Calculated properties

Formula	System	Theory	N–Si interatomic distance [Å]	N–H interatomic distance [Å]	θ_H-N-Si [degrees]
gaseous HNSi	name: iminosilylene	ωB97X-D3(BJ)	1.542	1.000	180